Crystal & Space group & Theory & Result \\
\hline
RuRh7Pt4 & P-3m1 & DFT-r2SCAN & ruthenium electric field gradient (V$_{zz}$) 0.75 ×10²¹ V/m²; modulus of the ruthenium nuclear quadrupole coupling e²Qq/h 8.35 MHz; maximum ruthenium nuclear quadrupole resonance (NQR) frequency 2.50 MHz \\
RaGdAuSe$_{3}$ (radium gadolinium gold selenide) & Cmcm & r²SCAN+rVV10 & gold electric field gradient (V$_{zz}$) -8.45 ×10²¹ V/m²; electric field gradient asymmetry η at the gold nucleus 0.71; modulus of the gold nuclear quadrupole coupling e²Qq/h 112 MHz; maximum gold nuclear quadrupole resonance (NQR) frequency 60.4 MHz \\
Ni$_{3}$Pd$_{4}$Cu intermetallic & C2/m & DFT-r2SCAN & copper electric field gradient (V$_{zz}$) -0.72 ×10²¹ V/m²; electric field gradient asymmetry η at the copper nucleus 0.23; modulus of the copper nuclear quadrupole coupling e²Qq/h 3.83 MHz; maximum copper nuclear quadrupole resonance (NQR) frequency 1.93 MHz \\
Nb$_{3}$Rh$_{3}$Ir$_{2}$ intermetallic & Pmmm & DFT-r2SCAN & iridium electric field gradient (V$_{zz}$) -3.39 ×10²¹ V/m²; electric field gradient asymmetry η at the iridium nucleus 0.62; modulus of the iridium nuclear quadrupole coupling e²Qq/h 66.8 MHz; maximum iridium nuclear quadrupole resonance (NQR) frequency 35.5 MHz \\
SrHgPaBr$_{6}$ (strontium mercury protactinium bromide) & P$\bar{3}$1c & r²SCAN+rVV10 & mercury electric field gradient (V$_{zz}$) 0.54 ×10²¹ V/m²; electric field gradient asymmetry η at the mercury nucleus 0.00 \\
Ca$_{6}$IrAu$_{2}$ intermetallic & P2$_{1}$/c & DFT-r2SCAN & iridium electric field gradient (V$_{zz}$) 4.32 ×10²¹ V/m²; electric field gradient asymmetry η at the iridium nucleus 0.32; modulus of the iridium nuclear quadrupole coupling e²Qq/h 85.3 MHz; maximum iridium nuclear quadrupole resonance (NQR) frequency 43.4 MHz; gold electric field gradient (V$_{zz}$) 8.02 ×10²¹ V/m²; electric field gradient asymmetry η at the gold nucleus 0.84 \\
Rh$_{3}$PtBi$_{4}$ intermetallic & P2/m & DFT-r2SCAN & platinum electric field gradient (V$_{zz}$) -14.2 ×10²¹ V/m²; electric field gradient asymmetry η at the platinum nucleus 0.01 \\
CaY$_{2}$Pt intermetallic & Cmcm & DFT-r2SCAN & platinum electric field gradient (V$_{zz}$) 19.4 ×10²¹ V/m²; electric field gradient asymmetry η at the platinum nucleus 0.01 \\